Simulation summary

Q: What does PBEsol+SOC give for Pt2SnSi2 [#194]?
A: The intrinsic resistivity at 300 K is 14.0 μΩ·cm.

Task: estimate the DFT-r2SCAN result for Rh2ZrIn [#139].
Answer: intrinsic resistivity at 300 K 14.0 μΩ·cm

Task: estimate the DFT-r2SCAN result for TaV4W [#216].
Answer: intrinsic resistivity at 300 K 12.0 μΩ·cm

When TaB2 (P6/mmm) is measured, the resistivity is 14 μΩ cm (298 K, probably sintered sample).
Task: estimate the DFT-r2SCAN result for TaB2 [#141].
Answer: intrinsic resistivity at 300 K 9.1 μΩ·cm

Q: What does PBEsol+SOC give for MnP-type ZrTe [#62]?
A: The intrinsic resistivity at 300 K is 73.0 μΩ·cm.

Q: What does DFT-r2SCAN give for LiRuSn4 [I4/mcm]?
A: The intrinsic resistivity at 300 K is 38.0 μΩ·cm.

Task: estimate the PBEsol+SOC result for L12 TaRh3 [Pm-3m].
Answer: intrinsic resistivity at 300 K 8.5 μΩ·cm

Task: estimate the PBEsol+SOC result for LaPdPb [#189].
Answer: intrinsic resistivity at 300 K 51.0 μΩ·cm